{"compound": "Pt2Hg3Sn", "space_group": "R3m", "method": "DFT-LDA", "DOS near E_F (about ±0.2 eV) [states/eV per atom]": 0.457}
{"compound": "Ti3VC2N2", "space_group": "R3m, rhombohedral", "method": "r2SCAN meta-GGA", "DOS near E_F (about ±0.2 eV) [states/eV per atom]": 0.405}
{"compound": "TiCoNiAl", "space_group": "P4mm, tetragonal", "method": "GGA-PBEsol", "DOS near E_F (about ±0.2 eV) [states/eV per atom]": 0.898, "average electron speed at the Fermi level [10⁵ m/s]": 2.553, "spin polarisation of the electronic states near the Fermi level [%]": 0.76, "highest spin moment of any atom [Bohr magnetons]": 0.490}
{"compound": "PbSiP2", "space_group": "P3m1, trigonal", "system": "at the lattice parameters of PbSiAs2", "method": "GGA-PBEsol", "DOS near E_F (about ±0.2 eV) [states/eV per atom]": 0.564, "average electron speed at the Fermi level [10⁵ m/s]": 4.523}
{"compound": "Hf2Si3C5", "space_group": "R3m, rhombohedral", "method": "rev-vdW-DF2", "DOS near E_F (about ±0.2 eV) [states/eV per atom]": 0.275}
{"compound": "copper gallium oxide", "space_group": "P3m1, trigonal", "method": "GGA-PBE", "DOS near E_F (about ±0.2 eV) [states/eV per atom]": 0.417, "average electron speed at the Fermi level [10⁵ m/s]": 1.412, "spin polarisation of the electronic states near the Fermi level [%]": -24.74, "highest spin moment of any atom [Bohr magnetons]": 0.132}
{"compound": "CuSn3", "space_group": "P6_3/mmc, hexagonal", "system": "at the lattice parameters of CuIn3", "method": "GGA-PBE", "remark": "doubtful", "DOS near E_F (about ±0.2 eV) [states/eV per atom]": 0.516}
{"compound": "BaPb", "space_group": "Cmcm, orthorhombic", "method": "DFT-LDA", "DOS near E_F (about ±0.2 eV) [states/eV per atom]": 0.404}
{"compound": "niobium phosphide", "space_group": "P-6m2, hexagonal", "method": "WC", "DOS near E_F (about ±0.2 eV) [states/eV per atom]": 0.256, "average electron speed at the Fermi level [10⁵ m/s]": 3.110}
{"compound": "SnHgSeTe", "space_group": "Pmm2", "system": "+4.5% uniaxial strain along [010]", "method": "rSCAN", "DOS near E_F (about ±0.2 eV) [states/eV per atom]": 0.203, "average electron speed at the Fermi level [10⁵ m/s]": 6.848, "uniaxial stress (tension positive) [GPa]": 3.060}
{"compound": "MoPt", "space_group": "P-3m1", "system": "on the lattice of MoRu", "method": "optB88-vdW", "DOS near E_F (about ±0.2 eV) [states/eV per atom]": 1.100}
{"compound": "WNbS3Te", "space_group": "P3m1, trigonal", "method": "DFT-LDA", "DOS near E_F (about ±0.2 eV) [states/eV per atom]": 0.722}
{"compound": "MnCoB2", "space_group": "Pmn21", "method": "GGA-PBEsol", "DOS near E_F (about ±0.2 eV) [states/eV per atom]": 0.518, "spin polarisation of the electronic states near the Fermi level [%]": -46.07, "highest spin moment of any atom [Bohr magnetons]": 1.653}
{"compound": "hexagonal palladium silicide", "method": "DFT-LDA", "DOS near E_F (about ±0.2 eV) [states/eV per atom]": 0.204}
{"compound": "TaTi3Si4", "space_group": "Pmmm, orthorhombic", "system": "-3% axial strain along [001] at fixed cross-section", "method": "GGA-PBE", "DOS near E_F (about ±0.2 eV) [states/eV per atom]": 0.584}
{"compound": "LiPbN", "space_group": "P4_2/mmc, tetragonal", "system": "at p = 4.5 GPa", "method": "r2SCAN+rVV10", "DOS near E_F (about ±0.2 eV) [states/eV per atom]": 0.217}